DFT results

Calculations on In5Br4I in #12 (+2.4% shear strain between [001] and [010]) with HSE06 yield a calculated bandgap energy of 1.75 eV.